Computed values

Crystal  Symmetry  Case  Theory  Remark  Result
ordered Ga$_{0.5}$Al$_{0.5}$P$_{0.5}$Sb$_{0.5}$  P$\bar{4}$m2  neutral Ga$_{i}$ center, pure-element reservoirs, 32-atom supercell  HSE06  doubtful: it includes the strain energy of another functional's geometry  defect formation energy 2.45 eV
NaCeSe$_{2}$  R$\bar{3}$m  -  r2SCAN  -  highest spin magnetic moment among all atomic sites 0.998 Bohr magnetons
NbVMo2F12  I4/mmm  -  MS1  not the ground state  magnetic moment 0.47 μB per atom
Ca2LaAl9  R-3m  Sr substituting for La, 1 in 4  r2SCAN  -  energy of substitution 0.91 eV
(100)-oriented YScIn$_{2}$N$_{4}$ surface  I$\bar{4}$m2  7.1 Å slab  vdW-DF3-opt1  -  EA 3.46 eV
L12 PtCu$_{3}$  -  Cr$_{Pt}$ center, substitution level 1/8  PET-OMat-S (machine-learned potential)  -  energy of substitution 1.44 eV
Mn$_{2}$Pd$_{3}$Au$_{6}$  C2/m  -  PBEsol  -  E$_{f}$ -0.12 eV atom⁻¹
CaPt$_{4}$Ga$_{6}$  P$\bar{6}$m2  Pd$_{Pt}$ center (10-fold site), substitution level 1/12  r2SCAN+rVV10  doubtful: it includes the strain energy of another functional's geometry  energy of substitution 0.41 eV
Zr$_{2}$N  I4$_{1}$/amd  As$_{N}$ center, substitution level 1/10  r2SCAN  -  electronic DOS in a window of about ±0.4 eV centered on the Fermi energy 0.439 states/eV per atom
La$_{2}$AgSi  P2$_{1}$/m  neutral Si$_{i}$ center, 32 atoms/cell  TM  -  electronic DOS in a window of about ±0.4 eV centered on the Fermi energy 0.917 states/eV per atom
ordered MoS$_{0.5}$SeTe$_{0.5}$  R3m  neutral Mo$_{Te}$ center, 24 atoms/cell  r2SCAN+rVV10  -  mean outward NN displacement Δr around the defect -0.091 Å; maximum host-atom displacement 0.096 Å
HfZr$_{4}$MoN$_{6}$  P3m1  Ta$_{Zr}$ center (site 1 of 4), substitution level 1/16  HISS  -  electronic DOS in a window of about ±0.4 eV centered on the Fermi energy 0.224 states/eV per atom
ordered BaSn$_{0.5}$Ge$_{0.5}$  P2$_{1}$/m  neutral V$_{Ge}$ center, pure-element reservoirs, 32-atom supercell  r2SCAN  -  defect formation energy 1.66 eV
(110)-oriented Ba$_{4}$SbBr$_{5}$ surface  C2/m  4.7 Å slab  HSE06  -  VBM depth below vacuum 4.15 eV
Sc3RuPd2  P4/mmm  (110) surface, 9.1 Å film  AM05  -  vacuum work function 3.39 eV
Hf3WAl8  Cm  neutral Hf vacancy (next to 12 Al and 4 Hf), 36-atom cell, from the pure elements  PET-OMat-S (machine-learned potential)  -  defect formation energy 2.93 eV
(001)-oriented MoCo$_{8}$ surface  I4/mmm  7.0 Å slab  rev-vdW-DF2  doubtful  vacuum work function 4.89 eV
VMo4Ge3  I4/mcm  (101) surface, 6.5 Å film  HSE06  -  computed energy band gap 0.00 eV
RbK3Na2As2  P3m1  -  PBEsol  -  bulk modulus B 16 GPa
Ni$_{6}$BSn$_{2}$  Fm$\bar{3}$m  neutral V$_{Ni}$ center, 36 atoms/cell  PBEsol  -  electronic DOS in a window of about ±0.4 eV centered on the Fermi energy 0.582 states/eV per atom
LTO La$_{2}$CuO$_{4}$  -  -  TM  doubtful: it includes the strain energy of another functional's geometry  E$_{f}$ -2.71 eV atom⁻¹
AgGa$_{2}$S$_{3}$I  P1  neutral V$_{I}$ center, 35 atoms/cell  PBEsol  -  mean outward NN displacement Δr around the defect -0.635 Å; maximum host-atom displacement 1.012 Å
InAuZrTe$_{3}$  -  (010) film, around 8 Å in thickness, indices relative to the ordered structure's axes  LDA  -  electronic DOS in a window of about ±0.2 eV centered on the Fermi energy 0.127 states/eV per atom
(100)-oriented In$_{3}$P$_{2}$As surface  C2  18.9 Å slab  r2SCAN+D3(BJ)  -  surface energy 0.83 J/m2
CoNiSn$_{4}$  R$\bar{3}$m  -  PBEsol  -  average volume per atom 19.4 Å3/atom
K2Sb2SSe3  P1  -  PBEsol  -  E$_{f}$ -0.69 eV atom⁻¹
ordered Ga$_{0.5}$Al$_{0.5}$P$_{0.25}$As$_{0.75}$  Pmm2  neutral V$_{As}$ center (site 2 of 2), pure-element reservoirs, 32-atom supercell  SevenNet-0 (machine-learned potential)  -  defect formation energy 2.98 eV
CdHg5Te6  Pm  -  r2SCAN  -  computed electronic gap between occupied and empty levels 0.000 eV
(100)-oriented MgGaNO surface  Pca2$_{1}$  8.4 Å slab  LDA  -  VBM depth below vacuum 5.33 eV
CdSb2  I4122  Pb substituting for Sb, 1 in 16  r2SCAN  -  energy of substitution 0.93 eV
Pt3SSe3Te2  Cm  Sb substituting for Te (site 2 of 2), 1 in 12  rVV10  -  energy of substitution -0.08 eV
BaIr2GaSn  P4/nmm  (100) surface, 8.9 Å film  PBEsol  -  surface energy 1.05 J/m2